* rhombohedral LaGaO3 (R-3c), -0.75% uniaxial strain along [0001]: DFT (PBE) average lateral strain 0.171 %
* trigonal Ga8Te2Se5S (P3m1, No. 156), -1.5% uniaxial strain along [11-20]: PBE+D3(BJ) average lateral strain 0.334 %
* Sr2ZrRuO6 (I4/m), +1.6% uniaxial strain along [001]: DFT (PBEsol) average lateral strain -0.429 %
* Ta3Mo3ZnGe (R3), +2.4% uniaxial strain along [0001]: DFT (PBE) average lateral strain -0.778 %
* rhombohedral Co4GeSi3 (R3, No. 146), +0.5% uniaxial strain along [0001]: DFT (PBEsol) average lateral strain -0.141 %
* tetragonal WGeSi (I4mm, No. 107), -3.6% uniaxial strain along [110]: DFT (PBE) average lateral strain 0.606 %
* rhombohedral Hg6ZnSeTe6 (R3m, No. 160), +1% uniaxial strain along [0001]: DFT (PBEsol) average lateral strain -0.299 %
* RhCuAl4 (I422), -2% uniaxial strain along [110]: DFT (PBE) average lateral strain 0.670 %